First-principles data

Calculations on a thin (010)-oriented layer of Hf3Pt2PdZnIn2 (t_film ≈ 13 Å, surface ∥ parent {10-10}_hex, Tl replacing the outermost In) with GGA-PBEsol yield a calculated E_gap of 0.0 eV.
With vdW-DF3-opt1, we obtain for Cu_Pd (site 1 of 4) in Pd9Au2Zn [P4/mmm] (1 out of 18) (remark: doubtful: it includes the strain energy of another functional's geometry) an energy of substitution of -0.1 eV.
With optPBE-vdW, we obtain for Sc_Ga⁰ (10-fold site) in ScPt2Ga7 [I4/mmm] (30-atom supercell) a near-Fermi-level density of states (DOS, window half-width ≈ 0.4 eV) of 0.295 states/eV per atom.
Calculations on V_Cu⁰ in CuGaCl2I2 [P1] (relative to the pure elements, supercell of 36 atoms) with PET-OMat-S (machine-learned potential) yield a defect formation energy of 0.1 eV.
With MS2, we obtain for W4Ta7Mo5 [P-43m] an average volume per atom of 16 Å^3/atom.
Calculations on Al_Sn (9-fold site) in La10Sn4O3 [I4/mmm] (1 out of 8) with r²SCAN yield an energy of substitution of 1.4 eV.
With GGA-PBEsol, we obtain for a (1 1 0) slab of Rb2VF2Cl4 [C2/m] (11.2 Å slab) a largest atomic spin magnetic moment of 0.763 Bohr magnetons.
Calculations on V_Sb⁰ (site 2 of 2) in B4PAsSb2 [R3m] (32-atom supercell) with LDA (remark: doubtful: the moment doesn't fit the electron count, so bands are partly filled on this k-mesh) yield a net μ_spin per cell of 0.684 Bohr magnetons and a largest atomic spin magnetic moment of 0.514 Bohr magnetons.
With GGA-PBEsol, we obtain for the (110) surface of Ti2NbCN2 [I4mm] (10.7 Å film) a work function φ of 3.2 eV.
Calculations on Ga_Si in CaPd2GeSi [I4mm] (1 out of 5) with r2SCAN+SOC yield a near-Fermi-level density of states (DOS, window half-width ≈ 0.4 eV) of 0.491 states/eV per atom.
With LDA, we obtain for V_Sb⁰ (site 2 of 2) in Al6PAs3Sb2 [Pm] (24-atom supercell) a calculated energy of the lowest unoccupied state relative to the highest occupied state of 0.000 eV.
Calculations on the (101) surface of Rh5Pt2 [I4/mmm] (8.0 Å film) with HSE06 yield a work function φ of 4.7 eV.
With GGA-PBEsol, we obtain for ZrRuIrAl [F-43m] a compression modulus of 224 GPa.
With GGA-PBEsol, we obtain for a (10-10) slab of Ti3Pd3Ge2Si [P-62m] (5.7 Å slab) a work function φ of 3.9 eV.
Calculations on V_Au⁰ (site 2 of 2) in MnAu2Ga [Pmmm] (relative to the pure elements, supercell of 32 atoms) with r²SCAN yield a defect formation energy of 0.2 eV.
Calculations on the (010) surface of YBiO4 [C2/c] (5.5 Å film) with HSE06 yield a calculated E_gap of 3.0 eV.
Calculations on the (111) surface of YbIn3 [Pm-3m] (10.5 Å film) with r²SCAN (remark: doubtful) yield a near-Fermi-level density of states (DOS, window half-width ≈ 0.2 eV) of 1.300 states/eV per atom.
With HSE06, we obtain for a (0 0 1) slab of HfTi5Ga6 [Immm] (11.9 Å slab) a work function φ of 4.1 eV.
Calculations on V_O⁰ (2-fold site) in K2Pb2Ge2O7 [P-3] (relative to the pure elements, supercell of 26 atoms) with SOGGA yield a defect formation energy of 3.4 eV.
With HISS+SOC, we obtain for the (100) surface of RbSr2BiO5 [Immm] (6.3 Å film) a CBM depth below vacuum of 2.4 eV.
Calculations on a (1 0 0) slab of Ga3NAsSb [Imm2] (11.2 Å slab) with MGGAC yield a work function φ of 4.8 eV.
Calculations on AuPd2InSn2 [P-3m1] with r²SCAN yield a near-Fermi-level density of states (DOS, window half-width ≈ 0.2 eV) of 0.381 states/eV per atom.
Calculations on S_O in cadmium oxide [Fm-3m] (1 out of 16) with HSE06 yield an energy of substitution of 1.7 eV.
Calculations on Sn_As (site 4 of 4) in In2GaPAs2 [Pm] (1 out of 8) with HSE03 yield a calculated energy of the lowest unoccupied state relative to the highest occupied state of 0.000 eV.